First-principles data

Y3Ag3Hg2 (P-62m) by r2SCAN+rVV10 → ρ 8.80 g cm⁻³, cohesive energy 3.35 eV per atom, density of states at the Fermi energy 0.77 per eV per atom
NiLiF6 (No. 148) by r2SCAN+U → ρ 3.58 g cm⁻³, decomposition energy (negative if stable) 97 meV atom⁻¹, density of states at the Fermi energy 0.65 per eV per atom
IrV3B4 (No. 119) by DFT-r2SCAN → ρ 8.79 g cm⁻³, decomposition energy (negative if stable) 33 meV atom⁻¹, cohesive energy 6.50 eV per atom, density of states at the Fermi energy 0.49 per eV per atom
Cu4KSe4 (No. 164) by DFT-r2SCAN → ρ 5.41 g cm⁻³, decomposition energy (negative if stable) 33 meV atom⁻¹, cohesive energy 3.36 eV per atom, density of states at the Fermi energy 0.28 per eV per atom
RhCaH2 (No. 123) by DFT-r2SCAN → ρ 5.27 g cm⁻³, decomposition energy (negative if stable) 10 meV atom⁻¹, density of states at the Fermi energy 0.22 per eV per atom
Sr3RuC4N4 (No. 160) by r2SCAN+rVV10 → ρ 3.62 g cm⁻³, cohesive energy 5.81 eV per atom
AgBaAsSe6 (No. 146) by r2SCAN+rVV10 → ρ 4.68 g cm⁻³, cohesive energy 3.22 eV per atom
CuMn2LiAs2 (No. 72) by DFT-r2SCAN → ρ 5.34 g cm⁻³, cohesive energy 3.40 eV per atom
Tc2CaGe2 (No. 139) by DFT-PBE → ρ 6.84 g cm⁻³, decomposition energy (negative if stable) 69 meV atom⁻¹, cohesive energy 4.90 eV per atom, density of states at the Fermi energy 0.76 per eV per atom
GaMgLa (No. 189) by DFT-r2SCAN → ρ 5.03 g cm⁻³, decomposition energy (negative if stable) -45 meV atom⁻¹, cohesive energy 3.38 eV per atom, density of states at the Fermi energy 0.15 per eV per atom
ZnPtBa2P2 (No. 187) by DFT-r2SCAN → ρ 6.66 g cm⁻³, decomposition energy (negative if stable) 79 meV atom⁻¹, cohesive energy 4.03 eV per atom, density of states at the Fermi energy 0.37 per eV per atom
Al4CaNa (No. 216) by DFT-PBEsol → ρ 2.29 g cm⁻³, density of states at the Fermi energy 0.62 per eV per atom